Computed values

hydroxylated MgO(111), with 13.1 bridging OH per nm², recoil ejection of Mg from the surface, PKA: Mg with 6 Mg–O bonds to the surface, depth from topmost atom: 2.02 Å, E_PKA = 22.13 eV, direction: outward normal, cell: 0.91 nm², temperature: 0 K, one trajectory; r2SCAN molecular dynamics; force pulling the Mg back (at 33.73 fs) 3.15 eV/Å; force pulling the Mg back (at 40.17 fs) 2.77 eV/Å; force pulling the Mg back (at 48.38 fs) 2.01 eV/Å; force pulling the Mg back (at 55.83 fs) 1.46 eV/Å; force pulling the Mg back (at 66.33 fs) 1.06 eV/Å; force pulling the Mg back (at 75.33 fs) 0.68 eV/Å